Calculations on one impact of a neutral 15 eV He atom on clean W(100) (incident along the normal, on a line that passes 1.19 Å from W at the top and 1.11 Å from W 1.5 Å below the top, slab at 0 K, at the moment of the greatest force on the projectile) with r2SCAN+rVV10 on r2SCAN geometries (remark: not checked against measurements; one trajectory, not a mean) yield a PE vs. resting slab + distant projectile of 9.98 eV.
With r2SCAN+rVV10 on r2SCAN geometries, we obtain for one impact of a neutral 35 eV Ar atom on Cl-passivated 2×1 Si(100) surface with each dimer atom capped by a single Cl (incident along the normal, aimed at a point 0.1 Å from the highest Si atom, on a line that passes 0.75 Å from Cl 1.9 Å above the top and 0.10 Å from Si at the top, slab at 0 K, at the moment of the greatest force on the projectile) (remark: not checked against measurements; one trajectory, not a mean) a PE vs. resting slab + distant projectile of 14.20 eV.
Calculations on one impact of a neutral 14.3 eV Xe atom on clean Pt(111) (incident at 45° from the normal, on a line that passes 1.37 Å from Pt at the top and 0.74 Å from Pt at the top, slab at 0 K, at the moment of the greatest force on the projectile) with PBEsol on r2SCAN geometries (remark: not checked against measurements; one trajectory, not a mean) yield a PE vs. resting slab + distant projectile of 4.54 eV.